DFT results

* B₂NP (space group I-42d), -2% [100] uniaxial strain: PBEsol lowest optical phonon at the zone centre (negative if imaginary) 390.6 cm⁻¹, mean lattice thermal conductivity at 300 K 235.2 W/(m K), lattice thermal conductivity across the c axis at 300 K 244.3 W/(m K), lattice thermal conductivity along the c axis at 300 K 217.1 W/(m K), mean lattice thermal conductivity at 300 K with a single isotope of each element 253.1 W/(m K)